At the r2SCAN+rVV10 level, Cu2ZnIn2S5 [C2221] shows a net magnetic moment μ of 0.00 μB/atom.

According to HSE06+D3, CdCu2GeTe3S [No. 8] has a net magnetic moment μ of 0.00 μB/atom.

At the HSE06 level, SrBa3Si8O8N8 [No. 1] shows a net magnetic moment μ of 0.00 μB/atom.

At the r2SCAN+rVV10 level, Ag3SiTe4 [I-42m] shows a net magnetic moment μ of 0.00 μB/atom.